Computed values

LDA gives orthorhombic ordered Mg$_{0.4}$Zn$_{0.6}$O [Imm2] a calculated band gap of 1.6 eV. In the lab, Mg0.4Zn0.6O (alloy, wurtzite, P63mc) shows an optical gap of 4.35 eV (film, 298 K, approximate, excitonic absorption edge, barrier layers, optical transmittance).
HSEsol predicts that orthorhombic RbInPo(001) surface [Cmcm] (8.3 Å film) has a calculated band gap of 1.0 eV.
HSE06 predicts that monoclinic Sc$_2$Ge$_2$Se$_5$(010) surface [Cm] (10.9 Å film) has a calculated band gap of 2.2 eV.
HSE06 gives orthorhombic TaSi$_2$C$_3$(110) surface [Cmc2$_1$] (9.8 Å film) a calculated band gap of 0.0 eV.
PBEsol predicts that monoclinic FePdNi$_4$ intermetallic [C2/m] has a calculated band gap of 0.0 eV.
PBEsol gives a slab model of the (001) surface of Y$_3$Cu$_2$Zn$_4$ intermetallic (about 8 Å thick (on the ordered crystal's own axes)) a calculated band gap of 0.0 eV.
HSE06 predicts that a slab model of the (100) surface of SrAu$_5$Zn intermetallic (about 11 Å thick) has a calculated band gap of 0.0 eV.
optPBE-vdW gives trigonal copper tin phosphide (Cu$_2$SnP$_2$) [P-3m1] a calculated band gap of 0.0 eV.
vdW-DF predicts that orthorhombic lanthanum indium selenide (LaInSe$_2$) [Pmc2$_1$] (remark: doubtful: the gap is so narrow that the bands may be crossed or inverted) has a calculated band gap of 0.1 eV.
HSE06 predicts that tetragonal palladium copper arsenide (Pd$_7$CuAs$_2$) [I4/mmm] has a calculated band gap of 0.0 eV.
PBEsol gives hexagonal scandium platinum telluride (Sc$_6$PtTe$_2$) [P-62m] a calculated band gap of 0.0 eV.
HSE06 predicts that the (100) surface of Mo2CoB2 [Immm] (11.0 Å film) has a calculated band gap of 0.0 eV.
HISS gives CsCl-type CaPd(110) surface (7.4 Å film) a calculated band gap of 0.0 eV.
HSE06+D3(BJ) gives a sheet of Mg2VI6 [C2/m] (1 layer) a calculated band gap of 3.9 eV.
r²SCAN gives Rb2Co2NiS4 [Fmmm] a calculated band gap of 0.5 eV.
PBEsol predicts that the (100) surface of La2OSe2 [Cmc21] (6.2 Å film) has a calculated band gap of 1.7 eV.
r²SCAN gives orthorhombic La$_2$STe$_2$ [Cmc2$_1$] a calculated band gap of 1.6 eV.
HSE06 gives the (110) facet of cubic francium potassium arsenide (FrK$_2$As) [Fm-3m] (11.7 Å film) a calculated band gap of 0.4 eV.
HSE06 gives Hf3AuN [Pm-3m] a calculated band gap of 0.0 eV.
HSE06 gives the (110) facet of tetragonal Ti$_3$MoNi$_2$ intermetallic [P4/mmm] (4.4 Å film) a calculated band gap of 0.0 eV.
HSE06 predicts that the (11-20) surface of Ag3Cu [P-6m2] (5.6 Å film) has a calculated band gap of 0.0 eV.
PBEsol predicts that TiCu2 [P6/mmm] has a calculated band gap of 0.0 eV.
PBEsol+DMFT gives orthorhombic ordered Ta$_{0.5}$Nb$_{0.5}$W$_3$ [Pmmm] a calculated band gap of 0.0 eV.
optB86b-vdW gives an isolated sheet of monoclinic AgBrCl [Cm] (4 layers) a calculated band gap of 0.0 eV.